When O vacancy near the amorphous SiO2/amorphous InGaZnO4 interface (model 2) (1.2 Å into the amorphous InGaZnO4 from interface 1, total charge 0, reaction: the O vacancy + H2 → 2 H on its cations) is calculated with HSE (remark: one path at one site in one model; an end point may not be fully relaxed; not checked against measurements), the barrier for the forward reaction is 1.10 eV.